formula  symmetry  system  functional  result
NbO4Rh(001) slab  #13  slab thickness = 5.1 Å  HISS  calculated VBM–CBM gap 2.93 eV
Cl2Sn  #12  point defect V_Cl (q = 0) (site 1 of 3), 27-atom host supercell  BEEF-vdW  net spin magnetization integrated over the cell 0.998 Bohr magnetons; largest local spin magnetic moment μ_spin 0.205 Bohr magnetons
hexagonal Si2W  -  vanadium dopant on a silicon site, on 1 of 18 sublattice sites  r²SCAN  unit-cell edge length a 4.610 Å; c-axis lattice parameter 6.586 Å; average of the 10 shortest interatomic distances from the doping site 2.628 Å; relative change in volume per atom 0.989 %
BMg3N3(0001) slab  #176  slab thickness = 6.7 Å  HSE  ionization energy 5.53 eV